crystal & symmetry & case & theory & N(E) within ~0.4 eV of E$_{F}$ [states/eV per atom] \\
\hline
Au$_{4}$Ca$_{2}$Ga$_{3}$Mg & P-4m2 & - & DFT-PBEsol & 0.444 \\
Au$_{3}$InZr$_{4}$ & P4/mmm & - & r²SCAN+SOC & 0.920 \\
Ca$_{3}$N$_{3}$W & P6$_{3}$/m & point defect $\mathrm{P_{N}}$, 1 in 12 & r²SCAN+rVV10 & 0.376 \\
Au$_{2}$BaCa$_{2}$ & I4/mmm & point defect $\mathrm{Cd_{Au}}$, 1 in 10 & DFT-PBEsol & 0.813 \\